First-principles data

compound  symmetry  functional  result
Sr3La2PuTe6  C2/m  r²SCAN+rVV10  shortest Pu–Te bond length 3.22 Å; shortest La–Te bond length 3.25 Å; shortest Sr–Te bond length 3.28 Å
tetragonal Y5Zn4In  P4/mmm  r2SCAN  perceptual lightness L* 77; a* coordinate in CIELAB color space 1; b* (CIELAB color) 0.00; chroma C* 1